First-principles data

Compound  Space group  Functional  Energy of formation [eV/atom]
TiVSnC (titanium vanadium tin carbide)  P63mc  GGA-PBEsol  -0.61
HgSbAs  R3m  rev-vdW-DF2  0.06
Fe3B4 (iron boride)  Immm  r²SCAN  -0.15
Gd2HfO5 (gadolinium hafnium oxide)  Cmcm  r²SCAN  -3.73
Ti5GeSb2  I4/mcm  r²SCAN  -0.66
Zn2Sn3O8 (zinc tin oxide)  P4332  r²SCAN  -1.75
RbSr2BiO5 (rubidium strontium bismuth oxide)  Immm  r²SCAN+rVV10  -2.18
InSb3Te6  R3m  HSE06+D3  -0.18